Simulation summary

Q: What does B3LYP-D4/C-PCM with no outer waters give for the [Ce(NH$_3$)(OH)(H$_2$O)$_6$]²⁺ complex in water (distorted square antiprismatic, doublet)?
A: The d(Ce–NH3) is 2.665 Å, the Ce–O$_{OH}$ distance is 2.190 Å, the shortest Ce–O(water) distance is 2.598 Å and the longest Ce–O(aqua) distance is 2.739 Å.